crystal & space group & case & theory & remark & result \\
\hline
PbTiTeO$_{6}$ & P-31c, #163 & - & r2SCAN & - & compression modulus 105 GPa \\
Gd$_{4}$PbSb$_{2}$ & I-42d, #122 & (213) slab & r2SCAN+rVV10 & - & surface energy per unit area 1.18 J/m^2 \\
Co2Mn3O8 & Pmn21 & - & r2SCAN & - & largest site-resolved magnetic moment 2.49 μ_B; saturation magnetisation μ_0M_s 0.27 T; energy by which FM order is favored over the best competing order -93 meV per magnetic atom \\
Ba$_{3}$Sb$_{2}$O$_{6}$ & P-1, #2 & - & HSE06 & - & magnetic moment per atom 0.00 Bohr magnetons per atom \\
BaGeTeO6 & P312 & - & r2SCAN & - & mass density 5.45 g/cm^3; crystal binding energy relative to isolated atoms 4.76 eV atom⁻¹ \\
BiInS$_{2}$ & R-3m, #166 & - & HSE06 & - & theoretical minimum direct band gap 0.24 eV; mass density 6.08 g/cm^3 \\
Pr$_{2}$VSbO$_{8}$ & I-4m2, #119 & - & r2SCAN & - & mass density 5.17 g/cm^3; decomposition energy ΔE$_{d}$ (compound minus competing phases) 77 meV per atom \\
B2 Ce1 Ru2 & Fddd & - & r2SCAN & - & heat of formation -0.60 eV atom⁻¹ \\
Ruddlesden-Popper Sr$_{3}$Mo$_{2}$O$_{7}$ & I4/mmm, #139 & - & PBEsol & - & G-modulus 70 GPa; Young's modulus of elasticity 185 GPa \\
YIn$_{2}$Sn & P4/mmm, #123 & (111) slab & r2SCAN & - & work function φ 3.94 eV \\
Sr$_{3}$Sc$_{2}$O$_{6}$ & I4/mmm, #139 & (001) slab & r2SCAN+rVV10 & about 0.5 eV more on a face of like energy & semilocal EA 1.69 eV; semilocal ionization energy 4.67 eV \\
InGa$_{24}$Al$_{7}$N$_{32}$ & P1, #1 & - & r2SCANh & - & magnetic moment per atom 0.00 Bohr magnetons per atom \\
SiAs$_{4}$Se$_{8}$ & P-1, #2 & - & r2SCAN+rVV10 & - & magnetic moment per atom 0.00 Bohr magnetons per atom \\
Gd$_{4}$Sb$_{3}$ & I-43d, #220 & (100) slab & r2SCAN & - & E$_{ad}$ (intact H$_{2}$, r2SCAN) -0.20 eV \\
Cs$_{2}$Ag$_{2}$SnTe$_{4}$ & C222, #21 & - & r2SCAN+rVV10 & - & G-modulus 8 GPa; Young's modulus of elasticity 20 GPa \\
TeSe$_{4}$ & Cc, #9 & - & r2SCAN+D4 & - & heat of formation 0.10 eV atom⁻¹ \\